Simulation summary

crystal & case & method & remark & most stable charge state for EF at the valence band maximum of monoclinic HfO2 [e] & stable q for EF = CBM of monoclinic HfO2 [e] \\
\hline
near-interface V_O–F defect in the m-HfO2(001)/a-SiO2 stack & 0.5 Å from interface 2, on the monoclinic HfO2 side & HSE06 & one site in one model; shallow levels aren't counted; includes a wider rearrangement of the stack & 1 & -2 \\